Ti6O [P-31m], +2% uniaxial strain along [11-20], other dimensions held | HISS | calculated band gap E_g 0.00 eV
Zr8Co2FeNi [P422] | PET-OMat-S (machine-learned potential) (remark: without LO-TO splitting) | top zone-centre optical mode 224 cm^-1
magnesium sulfide (MgS) [F-43m] | HSE06 | cell parameter a 5.663 Å | crystallographic density D_x 2.062 g/cm3 | mean nearest-neighbor separation 2.452 Å | Mg–neighbour distance averaged over the 4 closest atoms 2.452 Å; vs lab value: a = 5.62 Å (zincblende); MgS (cubic, Fm-3m): density 2.68 g/cm³ (theoretical density)
BeHgS2 [P-4m2] | r²SCAN | average electron effective mass 0.19 m₀